| Compound | Symmetry | Case | Method | Remark | Refractive index at 589 nm |
|---|---|---|---|---|---|
| PbSn2ZnTe4 | Pmm2 | pressure: 1.5 GPa | DFT-r2SCAN | doubtful | 4.590 |